First-principles data

| crystal | symmetry | system | theory | calculated band gap [eV] |
|---|---|---|---|---|
| Sr2ScRuO6 | Fm-3m, #225 | using the Ba2ScRuO6 cell parameters | HSE06 | 1.94 |